r2SCAN+U run on LaY7Cr8Te8O48 (#2), (-1101)-oriented surface (remark: may be polar) finished: surface energy = 1.32 J/m2